DFT results

| Crystal | Space group | Method | Widening of HSE06's gap by G0W0 [eV] |
|---|---|---|---|
| LiLa4CuO8 | Cmmm, #65 | derived from G0W0@HSE06 | 0.80 |